Formula	Space group	Method	Remark	Formation energy [eV/atom]
Mg1 Pd10 Zn1	No. 12	r²SCAN+SOC	doubtful: it includes the strain energy of another functional's geometry	-0.29